Simulation summary

Calculations on Ba4Pb2HfO8 in I4/mmm with DFT-r2SCAN yield a harmonic mean of the directional hole effective masses of 0.392 m_e.
With DFT-r2SCAN, we obtain for the (11-20) surface of PbSnO3 in R-3 (10.9 Å film) an E_surf of 0.8 J/m2.
Calculations on the (110) surface of MgSc2Zn in P4mm (8.9 Å film) with HSEsol yield a calculated bandgap of 0.0 eV.
Calculations on Bi_S (next to 1 Li) in Li2ThTl2S4 in C2/m (substitution level 1/16) with MACE-MPA-0 (machine-learned potential) yield a substitutional energy of 2.9 eV.
With HSEsol, we obtain for a 2D sheet of MoReS4 in Pm (1 monolayer) an IP of 5.2 eV.
With DFT-r2SCAN, we obtain for neutral Va_Sc (next to 8 Ag and 6 Sc) in Mg2Sc3Ag3 in C2/m (periodic cell with 32 atoms) (remark: doubtful: the average over energy may be far from the value at the Fermi level itself, and can even change the other way) an average DOS within approximately ±0.4 eV of the Fermi level of 0.730 states/eV per atom.
Calculations on neutral O_i in ScBiSe in P4/nmm (periodic cell with 24 atoms) with DFT-r2SCAN yield a largest host-atom relaxation distance of 0.338 Å.
With DFT-HSE06, we obtain for the (010) face of Ca3Mg2In3 in Immm (7.4-Å-thick slab) a work function φ of 3.3 eV.
Calculations on a neutral Y vacancy in YScInAl in F-43m (32-atom cell) with DFT-PBEsol yield an average DOS within approximately ±0.4 eV of the Fermi level of 0.610 states/eV per atom.
With optB88-vdW, we obtain for a 2D sheet of Hf2PtS3Se3 in Cm (1 monolayer) a calculated Eg (direct) of 1.015 eV.
With DFT-r2SCAN, we obtain for the (100) face of SrAuBi2 in P4/nmm (9.5-Å-thick slab) an E_surf of 0.4 J/m2.
Calculations on Br_F (3-fold site) in Na2CrF4 in P21/c (substitution level 1/16) with N12 yield a total spin magnetic moment of the cell of 16 μ_B and a maximum local spin moment of 3.639 μ_B.
Calculations on the (001) face of LaSeO3F in P21/m (6.7-Å-thick slab) with DFT-HSE06 yield an E_vac − E_CBM of 0.9 eV.
With DFT-PBEsol, we obtain for CaNiAsN in P4/nmm a compression modulus of 112 GPa.
Calculations on a (10-10)-oriented film of CsBr (ca. 13 Å thick) with DFT (LDA) yield an IP of 4.7 eV.
Calculations on Mg_Al (next to 8 Al and 2 Ga) in AlGa in Amm2 (substitution level 1/15) with DFT-PBEsol yield a substitutional energy of 0.0 eV.
Calculations on a neutral Se-on-S antisite (site 3 of 4) in SnSSe in P3m1 (36-atom cell) with r2SCAN+D3(BJ) yield a largest host-atom relaxation distance of 0.044 Å.
With DFT-PBEsol, we obtain for the (110) face of MoMnFeGa in F-43m (6.1-Å-thick slab) a mean distance to the closest neighbouring atom of 2.451 Å, a slab thickness between the outermost nuclei of 4.573 Å and a separation of the closest pair of atoms of 2.401 Å.
Calculations on the (110) face of ScRhCuAl in F-43m (8.7-Å-thick slab) with HISS yield a calculated bandgap of 0.0 eV.
With LDA+SOC, we obtain for NaLiAl2Se4 in I-4 a harmonic mean of the directional hole effective masses of 0.568 m_e.
Calculations on neutral Va_Mo in TaNb2W2Mo in Amm2 (24-atom host supercell, chemical potentials taken from the elemental phases) with DFT-HSE06 (remark: doubtful: it includes the strain energy of another functional's geometry) yield a defect formation energy of 4.1 eV.
With DFT-r2SCAN, we obtain for Al_Ge (site 1 of 2) in Hf3Ge3N8 in C2 (substitution level 1/6) a total spin magnetic moment of the cell of 1 μ_B and a maximum local spin moment of 0.168 μ_B.
With DFT-HSE06, we obtain for the (010) surface of Bi2InO4F in C2/m (5.1 Å film) a calculated bandgap of 2.3 eV.
With vdW-DF3-opt2, we obtain for the (110) face of NbRuRhAl in P4mm (8.5-Å-thick slab) an average DOS within approximately ±0.2 eV of the Fermi level of 0.597 states/eV per atom.